DFT results

Formula	Space group	Theory	Hole eff. mass (ab plane) [m_0]	c-axis hole effective mass [m_0]	experiment
CuZn2InSe4	I-42m	DFT (r2SCAN)	0.78	0.95	-
Ag2S	P4/nmm, #129	DFT (r2SCAN)	0.46	0.62	Ag2S (α, monoclinic, P21/c): hole mass = 7.8 m_e (density-of-states)